When As on Si's site next to a vacancy of O in alpha-quartz SiO2 (P3221) (net spin 0 μB at charge +1 and 1 μB at charge 0, in a metastable form at charge 0) is calculated with DFT-HSE06 (remark: one vibration describes it poorly; such values missed their lab check), the Huang-Rhys parameter for charge state +1, from the relaxed geometry of charge state 0 is 81, the effective vibrational quantum ħΩ at charge +1 along the generalized coordinate Q between charge states +1 and 0 is 33 meV, the effective vibrational quantum ħΩ at charge 0 along the generalized coordinate Q between charge states +1 and 0 is 18 meV and the emission bandwidth at 0 K for hole capture by a center of charge 0 is 0.54 eV.
When Cr on Hf's site in monoclinic HfO2 (P21/c) (net spin 3 μB at charge -1 and 4 μB at charge -2) is calculated with DFT-r2SCAN (remark: one vibration describes it poorly; such values missed their lab check), the Huang-Rhys parameter for charge state -1, from the relaxed geometry of charge state -2 is 57, the effective vibrational quantum ħΩ at charge -1 along the generalized coordinate Q between charge states -1 and -2 is 33 meV and the effective vibrational quantum ħΩ at charge -2 along the generalized coordinate Q between charge states -1 and -2 is 21 meV.